Simulation summary

Calculations on cubic STe3Zn4 (space group P-43m) with Stillinger-Weber (force field) yield a formation energy referenced to the F-43m phases of ZnS and ZnTe of 27.16 meV atom⁻¹.